| Formula | System | Theory | Remark | Result |
|---|---|---|---|---|
| Sb + Ir system (two neutral atoms in free space) | ΔE = E_pair − ΣE_atom, lowest electronic state identified | scalar-relativistic MP2 | not checked against measurements; lacks spin-orbit coupling, which matters here | interaction energy (1.1 Å apart) 201.6 eV; interaction energy (1.2 Å apart) 129.8 eV; interaction energy (1.3 Å apart) 83.33 eV; interaction energy (1.4 Å apart) 51.95 eV; interaction energy (1.5 Å apart) 31.08 eV; interaction energy (1.6 Å apart) 17.50 eV |
| an isolated pair of neutral Si and K atoms | lowest electronic state found, relative to the separate atoms | scalar-relativistic ωB97M-V | not checked against measurements | interaction energy (0.15 Å apart) 9543.0 eV; interaction energy (0.2 Å apart) 5488.4 eV; interaction energy (0.25 Å apart) 3456.7 eV; interaction energy (0.3 Å apart) 2357.7 eV; interaction energy (0.35 Å apart) 1707.4 eV; interaction energy (0.4 Å apart) 1221.1 eV |
| He + Fe system (two neutral atoms in free space) | ΔE = E_pair − ΣE_atom, lowest electronic state identified | scalar-relativistic MP2 | not checked against measurements | interaction energy (0.25 Å apart) 754.1 eV; interaction energy (0.3 Å apart) 491.6 eV; interaction energy (0.35 Å apart) 331.0 eV; interaction energy (0.4 Å apart) 229.7 eV; interaction energy (0.45 Å apart) 164.1 eV; interaction energy (0.5 Å apart) 120.4 eV |
| O + Ne system (two neutral atoms in free space) | ΔE = E_pair − ΣE_atom, lowest electronic state identified | scalar-relativistic CCSD(T) | not checked against measurements | interaction energy (0.07 Å apart) 10410.2 eV; interaction energy (0.1 Å apart) 6187.5 eV; interaction energy (0.125 Å apart) 4336.1 eV; interaction energy (0.15 Å apart) 3187.3 eV; interaction energy (0.2 Å apart) 1919.7 eV; interaction energy (0.25 Å apart) 1262.9 eV |
| Ti + Au system (two neutral atoms in free space) | ΔE = E_pair − ΣE_atom, lowest electronic state identified | scalar-relativistic MP2 | not checked against measurements | interaction energy (1.6 Å apart) 8.768 eV; interaction energy (1.8 Å apart) 2.206 eV; interaction energy (2 Å apart) -0.721 eV; interaction energy (2.2 Å apart) -2.089 eV |
| Nb + Sb system (two neutral atoms in free space) | ΔE = E_pair − ΣE_atom, lowest electronic state identified | scalar-relativistic PBE0 | not checked against measurements | interaction energy (1.4 Å apart) 49.92 eV; interaction energy (1.5 Å apart) 32.87 eV; interaction energy (1.6 Å apart) 21.18 eV; interaction energy (1.8 Å apart) 7.937 eV; interaction energy (2 Å apart) 1.412 eV; interaction energy (2.2 Å apart) -1.399 eV |
| an isolated pair of neutral Be and Na atoms | lowest electronic state found, relative to the separate atoms | scalar-relativistic ωB97M-V | not checked against measurements | interaction energy (0.05 Å apart) 9151.6 eV; interaction energy (0.07 Å apart) 5875.4 eV; interaction energy (0.1 Å apart) 3534.5 eV; interaction energy (0.125 Å apart) 2495.8 eV; interaction energy (0.15 Å apart) 1837.9 eV; interaction energy (0.2 Å apart) 1089.6 eV |
| N + Mn system (two neutral atoms in free space) | ΔE = E_pair − ΣE_atom, lowest electronic state identified | scalar-relativistic MP2 | not checked against measurements | interaction energy (0.125 Å apart) 8681.8 eV; interaction energy (0.15 Å apart) 6328.4 eV; interaction energy (0.2 Å apart) 3627.5 eV; interaction energy (0.25 Å apart) 2238.0 eV; interaction energy (0.3 Å apart) 1471.1 eV; interaction energy (0.35 Å apart) 1020.1 eV |
| Ba + Tl system (two neutral atoms in free space) | ΔE = E_pair − ΣE_atom, lowest electronic state identified | scalar-relativistic MP2 | not checked against measurements | interaction energy (0.45 Å apart) 6630.8 eV; interaction energy (0.5 Å apart) 4823.3 eV; interaction energy (0.6 Å apart) 2687.0 eV; interaction energy (0.7 Å apart) 1564.3 eV; interaction energy (0.8 Å apart) 959.6 eV; interaction energy (0.9 Å apart) 603.2 eV |
| Li + Hg system (two neutral atoms in free space) | ΔE = E_pair − ΣE_atom, lowest electronic state identified | scalar-relativistic Hartree-Fock | not checked against measurements | interaction energy (2.6 Å apart) 0.249 eV |
| Sn + Hg system (two neutral atoms in free space) | ΔE = E_pair − ΣE_atom, lowest electronic state identified | scalar-relativistic MP2 | not checked against measurements | interaction energy (0.9 Å apart) 529.2 eV; interaction energy (1 Å apart) 338.0 eV; interaction energy (1.1 Å apart) 220.3 eV; interaction energy (1.2 Å apart) 144.1 eV; interaction energy (1.3 Å apart) 93.33 eV; interaction energy (1.4 Å apart) 60.24 eV |
| Rb + Tl system (two neutral atoms in free space) | ΔE = E_pair − ΣE_atom, lowest electronic state identified | scalar-relativistic Hartree-Fock | not checked against measurements; lacks spin-orbit coupling, which matters here | interaction energy (1.8 Å apart) 15.43 eV; interaction energy (2 Å apart) 8.415 eV; interaction energy (2.2 Å apart) 4.640 eV; interaction energy (2.4 Å apart) 2.551 eV; interaction energy (2.6 Å apart) 1.393 eV; interaction energy (2.8 Å apart) 0.771 eV |
| Mg + Ni system (two neutral atoms in free space) | ΔE = E_pair − ΣE_atom, lowest electronic state identified | scalar-relativistic Hartree-Fock | not checked against measurements | interaction energy (0.45 Å apart) 906.8 eV; interaction energy (0.5 Å apart) 668.0 eV; interaction energy (0.6 Å apart) 384.7 eV; interaction energy (0.7 Å apart) 235.1 eV; interaction energy (0.8 Å apart) 145.1 eV; interaction energy (0.9 Å apart) 88.98 eV |
| Ag + Ba system (two neutral atoms in free space) | ΔE = E_pair − ΣE_atom, lowest electronic state identified | scalar-relativistic Hartree-Fock | not checked against measurements | interaction energy (2.4 Å apart) 1.595 eV; interaction energy (2.6 Å apart) 0.622 eV |
| K + Rh system (two neutral atoms in free space) | ΔE = E_pair − ΣE_atom, lowest electronic state identified | scalar-relativistic Hartree-Fock | not checked against measurements | interaction energy (0.25 Å apart) 9019.4 eV; interaction energy (0.3 Å apart) 6013.0 eV; interaction energy (0.35 Å apart) 4114.9 eV; interaction energy (0.4 Å apart) 2861.5 eV; interaction energy (0.45 Å apart) 2058.9 eV; interaction energy (0.5 Å apart) 1521.3 eV |
| Si + Ni system (two neutral atoms in free space) | ΔE = E_pair − ΣE_atom, lowest electronic state identified | scalar-relativistic Hartree-Fock | not checked against measurements | interaction energy (0.5 Å apart) 771.6 eV; interaction energy (0.6 Å apart) 446.2 eV; interaction energy (0.7 Å apart) 265.7 eV; interaction energy (0.8 Å apart) 154.5 eV; interaction energy (0.9 Å apart) 91.31 eV; interaction energy (1 Å apart) 55.81 eV |
| V + Zn system (two neutral atoms in free space) | ΔE = E_pair − ΣE_atom, lowest electronic state identified | scalar-relativistic MP2 | not checked against measurements | interaction energy (0.6 Å apart) 614.8 eV; interaction energy (0.7 Å apart) 351.8 eV; interaction energy (0.8 Å apart) 214.7 eV; interaction energy (0.9 Å apart) 135.3 eV; interaction energy (1 Å apart) 86.23 eV; interaction energy (1.1 Å apart) 55.06 eV |
| Be + Y system (two neutral atoms in free space) | ΔE = E_pair − ΣE_atom, lowest electronic state identified | scalar-relativistic ωB97M-V | not checked against measurements | interaction energy (0.35 Å apart) 980.0 eV; interaction energy (0.4 Å apart) 701.4 eV; interaction energy (0.45 Å apart) 511.2 eV; interaction energy (0.5 Å apart) 380.6 eV; interaction energy (0.6 Å apart) 224.8 eV; interaction energy (0.7 Å apart) 142.0 eV |
| Co + In system (two neutral atoms in free space) | ΔE = E_pair − ΣE_atom, lowest electronic state identified | scalar-relativistic r2SCAN | not checked against measurements | interaction energy (0.3 Å apart) 8351.3 eV; interaction energy (0.35 Å apart) 5626.2 eV; interaction energy (0.4 Å apart) 3917.1 eV; interaction energy (0.45 Å apart) 2825.3 eV; interaction energy (0.5 Å apart) 2052.6 eV; interaction energy (0.6 Å apart) 1080.7 eV |
| an isolated pair of neutral N and Kr atoms | lowest electronic state found, relative to the separate atoms | scalar-relativistic LDA | not checked against measurements | interaction energy (0.9 Å apart) 72.17 eV; interaction energy (1 Å apart) 43.11 eV; interaction energy (1.1 Å apart) 25.77 eV; interaction energy (1.2 Å apart) 15.51 eV; interaction energy (1.3 Å apart) 9.479 eV; interaction energy (1.4 Å apart) 5.946 eV |
| an isolated pair of neutral Ba and Ta atoms | lowest electronic state found, relative to the separate atoms | scalar-relativistic LDA | not checked against measurements | interaction energy (0.4 Å apart) 8580.1 eV; interaction energy (0.45 Å apart) 5924.2 eV; interaction energy (0.5 Å apart) 4234.1 eV; interaction energy (0.6 Å apart) 2315.7 eV; interaction energy (0.7 Å apart) 1322.8 eV; interaction energy (0.8 Å apart) 783.1 eV |
| Fe + Lu system (two neutral atoms in free space) | ΔE = E_pair − ΣE_atom, lowest electronic state identified | scalar-relativistic Hartree-Fock | not checked against measurements | interaction energy (0.7 Å apart) 658.3 eV; interaction energy (0.8 Å apart) 365.9 eV; interaction energy (0.9 Å apart) 210.4 eV; interaction energy (1 Å apart) 126.0 eV; interaction energy (1.1 Å apart) 78.14 eV; interaction energy (1.2 Å apart) 49.98 eV |
| Be + Pt system (two neutral atoms in free space) | ΔE = E_pair − ΣE_atom, lowest electronic state identified | scalar-relativistic ωB97M-V | not checked against measurements | interaction energy (0.45 Å apart) 683.7 eV; interaction energy (0.5 Å apart) 499.4 eV; interaction energy (0.6 Å apart) 281.4 eV |
| Xe + Hf system (two neutral atoms in free space) | ΔE = E_pair − ΣE_atom, lowest electronic state identified | scalar-relativistic LDA | not checked against measurements | interaction energy (0.9 Å apart) 468.3 eV; interaction energy (1 Å apart) 302.3 eV; interaction energy (1.1 Å apart) 199.5 eV |